Calculated properties

[DFT-PBEsol] Cd3Zn2SeTe4 (R3m, no. 160), neutral vacancy on the Zn sublattice (VZn) (site 1 of 2), 40-atom supercell, referenced to the pure elements (remark: doubtful): formation enthalpy = 2.09 eV
[PET-OMat-S (machine-learned potential)] TaNbRu4Co2 (Pmm2, no. 25), neutral vacancy on the Ru sublattice (VRu) (site 3 of 4), 32-atom supercell, referenced to the pure elements: formation enthalpy = 2.04 eV
[DFT-PBEsol] Si4C3Ge (Pmn21, no. 31), neutral vacancy on the Si sublattice (VSi) (next to 3 C and 1 Ge), 32-atom supercell, referenced to the pure elements: formation enthalpy = 0.50 eV
[r2SCAN+D3(BJ)-ATM] HgZn5Se6 (P1, no. 1), neutral vacancy on the Zn sublattice (VZn) (site 1 of 5), 24-atom supercell, referenced to the pure elements: formation enthalpy = 3.51 eV
[DFT-PBEsol] In2GaAl3Sb6 (Pmm2, no. 25), neutral antisite Ga on the In sublattice (GaIn), 48-atom supercell, referenced to the pure elements: formation enthalpy = -0.10 eV
[r2SCAN+SOC] Pd13Ag3 (Amm2, no. 38), neutral vacancy on the Pd sublattice (VPd) (site 4 of 7), in the palladium-rich limit, using a cell of 32 atoms (remark: doubtful: it includes the strain energy of another functional's geometry): formation enthalpy = 1.22 eV
[PET-OMat-S (machine-learned potential)] Rb3CoH6 (Fm-3m, no. 225), neutral vacancy on the Rb sublattice (VRb) (12-fold site), 40-atom supercell, referenced to the pure elements: formation enthalpy = 0.87 eV
[optPBE-vdW] BaCaCu2Si2 (P-3m1, no. 164), neutral vacancy on the Ca sublattice (VCa), 24-atom supercell, referenced to the pure elements (remark: doubtful: it includes the strain energy of another functional's geometry): formation enthalpy = 3.64 eV
[PET-OMat-S (machine-learned potential)] MnCo3Ga2 (P-3m1, no. 164), neutral vacancy on the Co sublattice (VCo) (next to 4 Ga and 4 Mn), 36-atom supercell, referenced to the pure elements: formation enthalpy = 0.97 eV
[PET-OMAD-S (machine-learned potential)] Cs2SnBr4I2 (I4/mmm, no. 139), neutral vacancy on the Br sublattice (VBr), 36-atom supercell, referenced to the pure elements: formation enthalpy = 1.25 eV
[DFT-HSE06] YAgAl (P-6m2, no. 187), neutral vacancy on the Y sublattice (VY) (site 1 of 2), 36-atom supercell, referenced to the pure elements (remark: doubtful: it includes the strain energy of another functional's geometry): formation enthalpy = 3.16 eV
[r2SCAN-L] BaPdP (P213), neutral P vacancy, 24-atom cell, from the pure elements (remark: doubtful: it includes the strain energy of another functional's geometry): formation enthalpy = 2.69 eV
[DFT-HSE06] Sn2Ge6Se7Te (Pm, no. 6), neutral vacancy on the Se sublattice (VSe) (site 4 of 7), 32-atom supercell, referenced to the pure elements (remark: doubtful: it includes the strain energy of another functional's geometry): formation enthalpy = 2.54 eV
[rVV10] Pb2CdSn3S6 (P-1, no. 2), neutral vacancy on the Sn sublattice (VSn) (5-fold site), 36-atom supercell, referenced to the pure elements (remark: doubtful: it includes the strain energy of another functional's geometry): formation enthalpy = 1.35 eV
[DFT-HSE06] Sr2Au4InGa3 (P-4m2), neutral Au vacancy (site 3 of 3), 30-atom cell, from the pure elements (remark: doubtful: it includes the strain energy of another functional's geometry): formation enthalpy = 1.41 eV
[WC] Sc6Si2Te3Se (P-1, no. 2), neutral antisite Se on the Te sublattice (SeTe) (site 1 of 2), 36-atom supercell, referenced to the pure elements (remark: doubtful: it includes the strain energy of another functional's geometry): formation enthalpy = -0.85 eV
[MACE-MPA-0 (machine-learned potential)] CsTlZn2Sb2 (P-3m1, no. 164), neutral antisite Zn on the Sb sublattice (ZnSb), 24-atom supercell, referenced to the pure elements: formation enthalpy = 1.46 eV
[DFT-r2SCAN] Hf4SnC2As (P-6m2, no. 187), neutral interstitial Sn (Sn_i), 32-atom supercell, referenced to the pure elements: formation enthalpy = 5.84 eV
[AM05] Mg4La2PtCu (Amm2, no. 38), neutral vacancy on the La sublattice (VLa) (next to 10 Mg and 3 Pt), 32-atom supercell, referenced to the pure elements (remark: doubtful: it includes the strain energy of another functional's geometry): formation enthalpy = 2.66 eV
[DFT-r2SCAN] Ca5Mg (P-62m, no. 189), neutral vacancy on the Mg sublattice (VMg), in the calcium-rich limit, using a cell of 36 atoms: formation enthalpy = 1.38 eV
[DFT-HSE06] Pd2AgSn (P4/mmm, no. 123), neutral antisite Pd on the Sn sublattice (PdSn), 32-atom supercell, referenced to the pure elements (remark: doubtful: it includes the strain energy of another functional's geometry): formation enthalpy = 0.18 eV
[DFT-PBEsol] YSc2ZrSb2 (I4mm, no. 107), neutral vacancy on the Sb sublattice (VSb) (next to 4 Sc, 4 Y and 1 Zr), 30-atom supercell, referenced to the pure elements: formation enthalpy = 4.16 eV
[DFT-HSE06] ScZr4Se8 (R-3m), neutral Se vacancy (4-fold site), 26-atom cell, from the pure elements (remark: doubtful: it includes the strain energy of another functional's geometry): formation enthalpy = 3.96 eV
[DFT-r2SCAN] Hf3Zr3GaBi2 (P-62m, no. 189), neutral vacancy on the Bi sublattice (VBi), 27-atom supercell, referenced to the pure elements: formation enthalpy = 4.05 eV